DFT (r2SCAN) gives Co$_{2}$Ni$_{8}$Ge (C2/m) a mean atomic volume of 11 A^3/atom.